Computed values

crystal, symmetry, system, theory, remark, result
GaInLa, "P6̄2m, hexagonal", -, PET-OMAD-S (machine-learned potential), -, volume 24.6 Å³ per atom
CaTi2O4, Cmcm, "Te substituting for Ti, 1 in 12", HSE06 hybrid DFT, doubtful: the cell isn't fully relaxed, substitution energy 6.82 eV
Pt₇Si₂Zr, "I4/mmm, tetragonal", "(100) surface, t_film = 4.0 Å", optB88-vdW, doubtful: it includes the strain energy of another functional's geometry, surface energy 2.08 J/m²
Na4BeAlSi4O12Cl, I-4, "neutral Si vacancy, 46-atom cell, from the pure elements", r2SCAN meta-GGA, -, formation energy 15.86 eV